Computed values

compound; symmetry; case; theory; result; lab value
Li3RhIn2; P-62m; -; r²SCAN; "theoretical density 5.79 g/cm3; DOS at the Fermi level 0.327 per eV per atom"; -
Sc3SiN; Pm-3m; -; GGA-PBE; "theoretical density 3.59 g/cm3; ΔE vs. competing phases 52 meV/atom; atomisation energy per atom 5.56 eV per atom; DOS at the Fermi level 0.58 per eV per atom"; -
Na₂InSb; Fm3̄m, No. 225; -; r²SCAN; "theoretical density 4.44 g/cm3; ΔE vs. competing phases 120 meV/atom; atomisation energy per atom 2.12 eV per atom"; -
MnSnO₄; I4₁md, No. 109; -; r2SCAN+rVV10; "theoretical density 6.22 g/cm3; ΔE vs. competing phases 66 meV/atom; atomisation energy per atom 5.00 eV per atom"; -
Cs₃K₂NaSb₂; Pmn2₁, No. 31; -; GGA-PBE; "theoretical density 3.23 g/cm3; ΔE vs. competing phases 11 meV/atom; atomisation energy per atom 1.69 eV per atom"; -
MnTh₂N₂; I4/mmm, No. 139; NSP calculation; r2SCAN+rVV10; "theoretical density 8.95 g/cm3; atomisation energy per atom 5.59 eV per atom; DOS at the Fermi level 1.266 per eV per atom"; -
KIr4Ge2; Cmmm; -; r²SCAN; "theoretical density 13.11 g/cm3; atomisation energy per atom 5.42 eV per atom; DOS at the Fermi level 0.81 per eV per atom"; -
Ba₃Al₄Ge₂; P6̄2m, No. 189; -; r²SCAN; "theoretical density 4.15 g/cm3; atomisation energy per atom 3.63 eV per atom; DOS at the Fermi level 0.50 per eV per atom"; -
KNa₂AuH₅; I4/mcm, No. 140; -; r²SCAN; "theoretical density 3.51 g/cm3; ΔE vs. competing phases 106 meV/atom; atomisation energy per atom 2.17 eV per atom; DOS at the Fermi level 0.11 per eV per atom"; -
WXeBr6; C2/c; no spin; r2SCAN+rVV10; "theoretical density 5.01 g/cm3; atomisation energy per atom 2.64 eV per atom"; -
YPaO₄; P4/mmm, No. 123; -; r²SCAN; "theoretical density 8.27 g/cm3; ΔE vs. competing phases -155 meV/atom; atomisation energy per atom 7.66 eV per atom"; -
LiH₂F₃; P3₁21, No. 152; -; GGA-PBE; "theoretical density 1.62 g/cm3; ΔE vs. competing phases 22 meV/atom; atomisation energy per atom 3.63 eV per atom"; -
LiLuTe2; P-421m; -; r2SCAN+rVV10; "theoretical density 6.40 g/cm3; atomisation energy per atom 4.21 eV per atom"; -
LuMn2C2; P-3m1; -; r²SCAN; "theoretical density 9.08 g/cm3; ΔE vs. competing phases 26 meV/atom; atomisation energy per atom 5.48 eV per atom; DOS at the Fermi level 0.47 per eV per atom"; -
monoclinic AgO; -; -; r²SCAN; "theoretical density 7.60 g/cm3; ΔE vs. competing phases -36 meV/atom; atomisation energy per atom 3.01 eV per atom"; density = 7.44 g/cm³ (293 K)
VO(PO₄); P4/nmm, No. 129; -; r2SCAN+rVV10; "theoretical density 3.38 g/cm3; ΔE vs. competing phases 21 meV/atom; atomisation energy per atom 5.70 eV per atom"; -